{"compound": "Ir(acac)(CO)₂* → Ir(CO)₂* + acac* step on iridium (111) precovered with 11.2 Al per nm²", "system": "1.61 nm² cell, acac: acetylacetonate", "method": "r2SCAN+rVV10//rev-vdW-DF2", "remark": "the same calculation in rev-vdW-DF2 missed its lab check on clean surfaces' barriers; the surface itself rearranges; a bond is so stretched that an adsorbate may be little more than its pieces; the layer rearranges into a higher form than its reference, and a lower one may exist; it may split as it lands; the search may have missed a lower arrangement of the layer; no saddle was found on the path", "proposed-path barrier height above the adsorbed initial state [eV]": 0.13}
{"compound": "the reaction Al(CH3CH(CH2)CH3)2Cl* → Al(CH3CH(CH2)CH3)Cl* + CH3CH(CH2)CH3* on Al/Cu-terminated η2-CuAl(001) (axes b < c < a)", "method": "RPBE//rev-vdW-DF2", "remark": "no saddle was found on the path; the top lies below the separated reactants or products", "proposed-path barrier height above the adsorbed initial state [eV]": -0.05, "apparent barrier along the proposed path, referenced to the gas-phase reactant [eV]": -0.38}